| Formula | System | Functional | E_f [eV] |
|---|---|---|---|
| anti-NiAs-type niobium nitride | neutral N_i defect, 36-atom cell, N-rich | MACE-MPA-0 (machine-learned potential) | 3.27 |